DFT results

PBEsol+DMFT gives MoV₂Se₆ in P6̄m2 (uniaxial [112̄0] strain of +2%, laterally clamped) a largest lasting moment of a d shell in the paramagnet of 0.614 μB, a largest instantaneous moment of a d shell of 1.875 μB and a mass enhancement of the quasiparticles of 1.651.